Calculated properties

Q: What does DFT-HSE06 give for substitutional Pt on the Rh site (site 1 of 3) in monoclinic Sc2Ir3Rh3B4 (P2/m) (1-in-6 replacement)?
A: The ΔE_sub is 0.56 eV.

Q: What does DFT-r2SCAN give for the (0001) surface plane of rhombohedral MnPt3Sb8 (R-3) (11.1 Å thick film) (remark: not the ground state)?
A: The magnetic moment per atom is 0.25 μB per atom.

Q: What does HSE06+D3(BJ) give for a 2D slab of monoclinic ordered W0.8Mo0.2S1.4Se0.6 (Cm) (1-layer slab) (remark: doubtful)?
A: The ionisation energy is 6.02 eV.

Q: What does DFT-PBEsol give for the (010) surface plane of monoclinic AgGa2Al3 (C2/m) (13.0 Å thick film)?
A: The surface energy per unit area is 0.90 J m⁻².

Q: What does DFT-r2SCAN give for a film, in (100) orientation, of Sc3SiN (ca. 9 Å thick, in the ordered crystal's own setting, outermost Sc sites occupied by Ga)?
A: The calculated bandgap energy is 0.00 eV.

Q: What does DFT-HSE06 give for the (110) surface plane of monoclinic Mg2PdAu8 (C2/m) (11.6 Å thick film) (remark: doubtful: it includes the strain energy of another functional's geometry)?
A: The surface energy per unit area is 1.18 J m⁻².

Q: What does DFT-PBEsol give for the (010) surface plane of orthorhombic IrPTe (Pmn2_1) (19.6 Å thick film)?
A: The WF is 4.81 eV.

Task: estimate the DFT-PBEsol result for the (100) surface plane of tetragonal Ti6CoCu (I4/mmm) (8.4 Å thick film).
Answer: WF 4.02 eV

Task: estimate the DFT-HSE06 result for substitutional Zn on the Pt site in Cr3Si-type Mo3Pt (1-in-8 replacement).
Answer: DOS within ~0.4 eV of EF 0.740 states/eV per atom

Q: What does WC give for substitutional In on the Mg site (site 2 of 2) in tetragonal ordered Ba2.5Ca0.5Mg2 (P4/mmm) (1-in-16 replacement)?
A: The DOS within ~0.4 eV of EF is 0.958 states/eV per atom.

Q: What does DFT-r2SCAN give for Pd3SbO8 (R-3m)?
A: The DOS within ~0.4 eV of EF is 0.453 states/eV per atom.

Q: What does DFT-PBEsol give for Sn2GeSi3C2 (Pm)?
A: The DOS within ~0.4 eV of EF is 0.242 states/eV per atom.

Q: What does DFT-r2SCAN give for the (100) surface plane of tetragonal Cu8P (I4/mmm) (11.3 Å thick film)?
A: The calculated bandgap energy is 0.00 eV.

Task: estimate the DFT-PBEsol result for a neutral As self-interstitial in tetragonal Al2AsBi (I-42d) (32-atom supercell, referenced to the pure elements).
Answer: E_f 2.16 eV

Task: estimate the DFT-PBEsol result for the neutral Ne interstitial in monoclinic Ag2GaAl6 (C2/m) (27-atom supercell, referenced to the pure elements) (remark: doubtful: the cell, or its vacuum, may be too small for this result).
Answer: E_f 3.64 eV

Task: estimate the DFT-r2SCAN result for a neutral Zn vacancy in Ni6Zn2C (Fm-3m) (36-atom cell).
Answer: average outward displacement of the defect's nearest neighbors -0.012 Å and maximum host-atom displacement 0.048 Å

Q: What does MS-B86bl give for substitutional Ag on the Zn site in trigonal Pt2ZnGa2 (P-3m1) (1-in-6 replacement)?
A: The DOS within ~0.4 eV of EF is 0.317 states/eV per atom.

Q: What does DFT-r2SCAN give for monoclinic Au2Ag3Pd5Sn2 (Cm)?
A: The calculated bandgap energy is 0.00 eV.

Q: What does DFT-HSE06 give for a neutral O-site vacancy in tetragonal HfGeO4 (I4_1/amd) (supercell of 36 atoms)?
A: The maximum host-atom displacement is 0.398 Å.

Task: estimate the DD-RSH-CAM+SOC result for substitutional F on the P site in chalcopyrite MgGeP2 (1-in-20 replacement).
Answer: calculated largest spacing between adjacent energy levels near the Fermi level 1.561 eV and calculated energy separation between the highest filled and lowest empty states 1.561 eV
Experimentally, undoped MgGeP2 (sphalerite, F-43m) has a band gap of 2.0 eV.

Q: What does DFT-HSE06 give for orthorhombic PtPd5GeSi2 (Amm2)?
A: The calculated bandgap energy is 0.00 eV.

Q: What does DFT-r2SCAN give for the (11-20) surface plane of trigonal SrVZnF6 (P312) (10.8 Å thick film)?
A: The magnetic moment per atom is 0.33 μB per atom.

Task: estimate the WC result for substitutional vanadium on the Nb site in cubic NbSi (P2_13) (1-in-16 replacement).
Answer: DOS within ~0.4 eV of EF 0.526 states/eV per atom

Q: What does DFT-HSE06 give for rhombohedral Mg3Ni5O8 (R-3m) (remark: not the ground state)?
A: The calculated largest spacing between adjacent energy levels near the Fermi level is 3.565 eV, the calculated energy separation between the highest filled and lowest empty states is 3.565 eV and the highest spin moment of any atom is 1.757 μB.

Q: What does DFT-HSE06 give for a (110) film of RhNiCuGa (about 8 Å thick, with Mn for the outermost Cu)?
A: The magnetic moment per atom is 0.59 μB per atom.

Q: What does DFT-PBEsol give for the (10-10) surface plane of rhombohedral CdSn3Se4 (R-3m) (4.8 Å thick film)?
A: The ⟨dNN⟩ is 2.670 Å and the smallest interatomic separation is 2.551 Å.

Q: What does MACE-MPA-0 (machine-learned potential) give for tetragonal Co4NiAl5 (P4/mmm)?
A: The K0 is 185 GPa.

Q: What does DFT-HSE06 give for a neutral O self-interstitial in cubic LaSc2O4 (Fd-3m) (supercell of 56 atoms)?
A: The DOS within ~0.4 eV of EF is 0.068 states/eV per atom.

Q: What does GW (G0W0 from r²SCAN) give for akimotoite (MgSiO3) (R-3)?
A: The calculated largest spacing between adjacent energy levels near the Fermi level is 9.285 eV and the calculated energy separation between the highest filled and lowest empty states is 9.285 eV.
Experimentally, MgSiO3 (enstatite, Pbca) has a band gap of 8.8 eV (300 K, normal-incidence specular reflectance).

Task: estimate the DFT-HSE06 result for tetragonal Mg3Cd2ZnTe6 (P-4m2).
Answer: calculated largest spacing between adjacent energy levels near the Fermi level 2.335 eV and calculated energy separation between the highest filled and lowest empty states 2.335 eV

Q: What does vdW-DF2 give for a 2D slab of trigonal RhPCl2 (P3m1) (1-layer slab)?
A: The E_form is -0.83 eV atom⁻¹.

Q: What does DFT-PBEsol give for the (10-11) surface plane of rhombohedral Li2BaCd2Ge2 (R-3m) (11.7 Å thick film)?
A: The WF is 3.63 eV.